Simulation summary

compound & space group & case & method & result \\
\hline
Pd2BiSn & P-6m2 & - & PBE & minimum optical phonon frequency ω_min at the Γ point (imaginary modes negative) 86.62 1/cm \\
CsB2C6 & Amm2 & -0.8% uniaxial strain along [010] & PBE & a 6.097 Å; cell length b 5.059 Å; cell length c 9.081 Å; density ρ 2.686 g/cm3; average distance from each atom to its closest neighbor 1.659 Å; smallest first-neighbour distance of carbon 1.419 Å \\